Computed values

monoclinic zirconia, substitutional strontium impurity at the zirconium site complexed with a substitutional chlorine impurity at the oxygen site, q = +3, 3-fold coordinated O site, host O–Zr bond lengths 2.05–2.16 Å by r2SCAN meta-GGA (remark: such values missed their lab check) => initial-state O 1s core-level binding energy shift relative to the pristine crystal for an atom 1.6 Å from the defect center 2.75 eV, initial-state O 1s core-level binding energy shift relative to the pristine crystal for an atom 1.7 Å from the defect center 2.71 eV, initial-state ΔE$_{B}$(O 1s) w.r.t. perfect crystal (avg. of 2 atoms at r = 3.1 Å from defect center, lower-valued of 2 site types at this r) 0.10 eV, initial-state chemical shift of the oxygen 1s binding energy, referenced to the perfect lattice, for the atom with the higher value of 2 distinct kinds lying 3.1 Å from the centre of the defect 0.83 eV, initial-state O 1s core-level binding energy shift relative to the pristine crystal for an atom 3.2 Å from the defect center 0.76 eV, O 1s binding energy shift from the defect-free crystal in the initial-state approximation, for one atom 3.4 Å from the defect centre (lower value of 2 site types at this distance) 0.02 eV
HfZrO$_{4}$ (HZO) (space group Pc, monoclinic), substitutional yttrium impurity at the hafnium site complexed with a substitutional aluminum impurity at the zirconium site, ferroelectric orthorhombic phase with alternating (001) planes of Hf and Zr, q = -2 by r2SCAN meta-GGA (remark: such values missed their lab check) => initial-state chemical shift of the oxygen 1s binding energy, referenced to the perfect lattice, for the atom with the higher value of 2 distinct kinds lying 3.0 Å from the centre of the defect -0.43 eV, O 1s binding energy shift from the defect-free crystal in the initial-state approximation, for one atom 3.1 Å from the defect centre (lower value of 2 site types at this distance) -0.83 eV, initial-state chemical shift of the oxygen 1s binding energy, referenced to the perfect lattice, for the atom with the higher value of 2 distinct kinds lying 3.1 Å from the centre of the defect -0.39 eV, initial-state O 1s core-level binding energy shift relative to the pristine crystal for an atom 3.4 Å from the defect center -0.50 eV, initial-state O 1s core-level binding energy shift relative to the pristine crystal for an atom 3.8 Å from the defect center -0.33 eV, initial-state O 1s core-level binding energy shift relative to the pristine crystal for an atom 3.9 Å from the defect center -0.39 eV
c-indium oxide, substitutional zinc impurity at the indium site complexed with a substitutional aluminum impurity at the indium site, charge state -1, on the In site with 6 O neighbors at 2.18 Å and the In site with 6 O neighbors at 2.13–2.23 Å by r2SCAN meta-GGA (remark: such values missed their lab check) => initial-state O 1s core-level binding energy shift relative to the pristine crystal for an atom 3.4 Å from the defect center -0.53 eV, initial-state O 1s core-level binding energy shift relative to the pristine crystal for an atom 3.5 Å from the defect center -0.54 eV, initial-state O 1s core-level binding energy shift relative to the pristine crystal for an atom 3.6 Å from the defect center -0.66 eV
cubic yttrium oxide (space group Ia$\bar{3}$, cubic), oxygen self-interstitial complexed with a substitutional zirconium impurity at the yttrium site, q = -1, 6-fold coordinated Y site, host Y–O bond lengths 2.25–2.33 Å by r2SCAN meta-GGA (remark: such values missed their lab check) => initial-state ΔBE(O 1s) w.r.t. perfect crystal (one atom at r = 3.5 Å from defect center, 3rd highest value of 3 site types at this r) -0.55 eV, initial-state O 1s core-level shift (ΔBE) from pristine bulk for one atom in the shell 3.5 Å from the defect center, ranked 2nd of the shell's 3 site classes by decreasing value -0.45 eV, initial-state O 1s BE shift vs. pristine bulk (one atom at 3.5 Å from the defect center, highest-valued of 3 distinct environments there) -0.38 eV, initial-state O 1s core-level binding energy shift relative to the pristine crystal for an atom 5.0 Å from the defect center -0.39 eV, initial-state O 1s core-level binding energy shift relative to the pristine crystal for an atom 5.3 Å from the defect center -0.41 eV
β-gallium oxide (space group C2/m, monoclinic), substitutional magnesium impurity at the gallium site complexed with a substitutional germanium impurity at the gallium site, net charge 0, at one Ga lattice position having 4 O atoms 1.84 to 1.87 Å away and another having 6 O atoms 1.94 to 2.07 Å away by r2SCAN meta-GGA (remark: such values missed their lab check) => initial-state O 1s core-level binding energy shift relative to the pristine crystal for an atom 1.0 Å from the defect center 0.20 eV, initial-state O 1s core-level binding energy shift relative to the pristine crystal for an atom 2.1 Å from the defect center 0.74 eV, initial-state O 1s core-level binding energy shift relative to the pristine crystal for an atom 2.3 Å from the defect center -0.70 eV, initial-state O 1s core-level binding energy shift relative to the pristine crystal for an atom 2.4 Å from the defect center -0.69 eV, initial-state ΔBE(O 1s) w.r.t. perfect crystal (one atom at r = 3.0 Å from defect center, 3rd highest value of 3 site types at this r) -0.53 eV, initial-state O 1s core-level shift (ΔBE) from pristine bulk for one atom in the shell 3.0 Å from the defect center, ranked 2nd of the shell's 3 site classes by decreasing value -0.38 eV
hexagonal La2O3 (space group P-3m1), Cr on La's site, charge +3 by r2SCAN meta-GGA (remark: such values missed their lab check) => initial-state O 1s core-level binding-energy shift relative to the perfect crystal, averaged over 2 atoms 1.6 Å from the defect center 3.16 eV, initial-state O 1s core-level binding-energy shift relative to the perfect crystal, averaged over 2 atoms 1.7 Å from the defect center 3.15 eV, initial-state O 1s core-level binding energy shift relative to the pristine crystal for an atom 3.5 Å from the defect center -0.02 eV, initial-state O 1s core-level binding-energy shift relative to the perfect crystal, averaged over 2 atoms 3.6 Å from the defect center 0.00 eV, initial-state O 1s core-level binding energy shift relative to the pristine crystal for an atom 4.4 Å from the defect center 0.40 eV
rutile GeO2 (space group P42/mnm), F on O's site next to Sb on Ge's site, charge 0 by r2SCAN meta-GGA (remark: such values missed their lab check) => initial-state O 1s core-level binding energy shift relative to the pristine crystal for an atom 2.2 Å from the defect center -0.33 eV, initial-state Ge 2p core-level binding energy shift relative to the pristine crystal for an atom 2.3 Å from the defect center 0.20 eV, initial-state O 1s core-level binding-energy shift relative to the perfect crystal, averaged over 2 atoms 2.4 Å from the defect center -0.25 eV, initial-state Ge 2p core-level binding energy shift relative to the pristine crystal for an atom 2.6 Å from the defect center 0.40 eV, O 1s binding energy shift from the defect-free crystal in the initial-state approximation, for one atom 2.7 Å from the defect centre (lower value of 2 site types at this distance) -0.48 eV, oxygen 1s initial-state chemical shift in binding energy, referenced to the perfect lattice and averaged over the 2 atoms in the higher-valued of 2 distinct sets lying 2.7 Å from the centre of the defect 0.32 eV
α-alumina (space group R$\bar{3}$c, rhombohedral), substitutional rhenium impurity at the aluminum site, defect charge of +4 by r2SCAN meta-GGA (remark: such values missed their lab check) => initial-state O 1s core-level binding-energy shift relative to the perfect crystal, averaged over 3 atoms 1.8 Å from the defect center 4.27 eV, initial-state O 1s core-level binding-energy shift relative to the perfect crystal, averaged over 3 atoms 1.9 Å from the defect center 3.44 eV, initial-state O 1s core-level binding-energy shift relative to the perfect crystal, averaged over 3 atoms 3.2 Å from the defect center 1.66 eV